Simulation summary

SrSn3S4 [Pm] was studied in perturbation theory (r2SCAN), where its electronic permittivity, as AMSET was given it equals 11.0.
Within HSE06 hybrid DFT, Cs2TeO3 [P321] is found to have an electronic permittivity of 2.67, a lowest optical vibration at Γ of 42 cm⁻¹ and a highest vibration at Γ, with the longitudinal shift of 784 cm⁻¹.
Within r2SCAN meta-GGA, a SiO2(1 0 0) slab [I-42d] is found to have an ionization potential of 8.7 eV. In experiments on SiO2 (amorphous), the ionisation energy is 9.4 eV.
Fe2AlO2(BO3) [Pbam] was studied in Boltzmann equation in the hybrid HSE06, where its share of the lattice thermal conductivity that is tunnelling between modes at 300 K by the Boltzmann equation in HSE06 equals 10.11 % and its mean width of the phonons, as a share of their frequency, at 300 K by the Boltzmann equation in HSE06 equals 1.91 %.
Within r2SCAN meta-GGA, AgCuAl2S4 [I-42m] is found to have a volume of 20 Å³/atom.
Within r2SCAN, from the optical spectrum, Sc3SeS2 [P-3m1] is found to have a plasma energy of the free electrons of 4.90 eV.
a LaScSi(0 0 1) slab [I4/mmm] was studied in r2SCAN meta-GGA, where its surface energy equals 0.6 J/m2.
Within GW (G₀W₀@r2SCAN), Li3GaSiO5 [Pna21] (start: r²SCAN) is found to have a calculated band gap of 7.3 eV.